Computed values

We ran r2SCAN ΔSCF on r2SCAN+rVV10 geometries on a C atom (in C6H17HfN2Se; bonded to 2 H, N and C; one of 2 alike) of the adsorbed product of the step O-Hf(NEtMe)3* + H2Se → O-Hf(NEtMe)2(SeH)* + HNEtMe (earlier: Hf(NEtMe)4 binds at O-H and loses NEtMe as HNEtMe) on α-cristobalite SiO2(101) surface with 4.9 single silanol groups per nm² (adsorbate coverage of 0.61 per nm²) (remark: not checked against measurements; the product may have lower forms) and found that its C 1s binding energy shift relative to C bonded to 2 H, N and C in gas-phase Hf(NEtMe)4 is -0.28 eV, its initial-state part of the C 1s shift (relative to C bonded to 2 H, N and C in gaseous Hf(NEtMe)4) is 0.35 eV and its final-state (screening) part of the C 1s shift (relative to C bonded to 2 H, N and C in gaseous Hf(NEtMe)4) is -0.63 eV.

We ran PBEsol ΔSCF on r2SCAN+rVV10 geometries on a C atom (in C4F6, which has no bond to the surface; bonded to F and 2 C; one of 2 alike) of reacted octafluorocyclobutane (split into C4F6 (with no bond to the surface) and 2 × F (on Si)) on bare NiSi(010), in the setting Pnma, whose b is the shortest axis (coverage 0.89 per nm²) (remark: not checked against measurements; the thin slab distorts; the surface is metastable, as it has a lower form; other products may be lower; a charge-transfer final state, so the main line may lie higher) and found that its core-level C 1s binding-energy shift (relative to C bonded to 2 F and 2 C in gaseous C4F8, after adding the adsorbate-free surface's work function) is -4.81 eV.

We ran r2SCAN ΔSCF on r2SCAN+rVV10 geometries on a C atom (in CH3In; bonded to 3 H and In) of reacted InMe3 (split into CH3In (on O) and 2 × CH3 (on Al)) on pristine (0001) facet of α-phase Al2O3 (adsorbate coverage of 0.73 per nm²) (remark: not checked against measurements; other products may be lower) and found that its C 1s core-level shift (CLS) referenced to C with 3 H and one In as bonded neighbors in the free TMIn molecule is -0.15 eV, its initial-state part of the C 1s shift (relative to C bonded to 3 H and In in gaseous InMe3) is 0.80 eV and its final-state (screening) part of the C 1s shift (relative to C bonded to 3 H and In in gaseous InMe3) is -0.95 eV.

When a C atom (in C12H33HfN4; bonded to 3 H and C; one of 4 alike) of reacted Hf(NEtMe)4 (turned into C12H33HfN4 (with H from the slab, on O and Zr)) on monoclinic ZrO2(-111) hydroxylated to 4.5 bridged OH groups/nm² (adsorbate coverage of 0.75 per nm²) is calculated with HSE06 ΔSCF on r2SCAN+rVV10 geometries (remark: not checked against measurements; other products may be lower), the C 1s photoelectron peak shift on the binding-energy scale, taking C bonded to 3 H and one C in vapor-phase TEMAH as zero is -0.81 eV.

When a C atom (bonded to N and 2 C; 3.3 Å above the adsorbate-free surface's top heavy atom) of intact adsorbed benzotriazole on clean TiN(100) (adsorbate coverage of 0.86 per nm²) is calculated with r2SCAN ΔSCF on r2SCAN+rVV10 geometries (remark: not checked against measurements), the core-level C 1s binding-energy shift (relative to C bonded to N and 2 C in gaseous benzotriazole, 1.38, 1.40 and 1.41 Å from its heavy neighbours, after adding the adsorbate-free surface's work function) is -2.41 eV, the initial-state part of the C 1s shift (relative to C bonded to N and 2 C in gaseous benzotriazole, 1.38, 1.40 and 1.41 Å from its heavy neighbours, after adding the adsorbate-free surface's work function) is 0.10 eV and the final-state (screening) part of the C 1s shift (relative to C bonded to N and 2 C in gaseous benzotriazole, 1.38, 1.40 and 1.41 Å from its heavy neighbours, after adding the adsorbate-free surface's work function) is -2.51 eV.

We ran r2SCAN ΔSCF on r2SCAN+rVV10 geometries on a C atom (in C4H10NSi; bonded to 2 H, N and C; one of 2 alike) of reacted SiH3(NEt2) (split into C4H10NSi (on Ru) and 3 × H (on Ru)) on bare (0001)-oriented ruthenium surface (adsorbate coverage of 0.99 per nm²) (remark: not checked against measurements; other products may be lower) and found that its core-level C 1s binding-energy shift (relative to C bonded to 2 H, N and C in gaseous SiH3(NEt2), after adding the adsorbate-free surface's work function) is -0.97 eV, its initial-state part of the C 1s shift (relative to C bonded to 2 H, N and C in gaseous SiH3(NEt2), after adding the adsorbate-free surface's work function) is 1.42 eV and its final-state (screening) part of the C 1s shift (relative to C bonded to 2 H, N and C in gaseous SiH3(NEt2), after adding the adsorbate-free surface's work function) is -2.39 eV.

We ran r2SCAN ΔSCF on C on O's site next to interstitial H in beta-Ga2O3 in C2/m (charge -1, on the O site with 3 Ga at 1.84 to 1.94 Å, atom: C with 1 H at 1.08 Å and 3 Ga at 1.88 to 1.95 Å, part of the defect) (remark: such values missed their lab check; less sure, as charge may have moved towards the hole) and found that its ΔEB(C 1s) relative to C_i (q = +4) is -10.89 eV and its C 1s XPS shift due to final-state effects (referenced to interstitial carbon in the +4 charge state) is -0.95 eV.

When a C atom (in CH4GaO; bonded to 3 H and Ga) of the adsorbed product of the step O-GaMe2* + H2O → O-GaMe(OH)* + CH4 (earlier: GaMe3 binds at O-H and loses Me as CH4) on amorphous InGaZnO4 surface at a coverage of 6.9 OH per nm² (adsorbate coverage of 0.86 per nm²) is calculated with HSE06 ΔSCF on r2SCAN+rVV10 geometries (remark: not checked against measurements; one small patch, and a learned potential made the glass; the surface is metastable, as it has a lower form; the product may have lower forms), the C 1s CLS (ref.: C bonded to 3 H and Ga in GaMe3 gas) is -0.07 eV.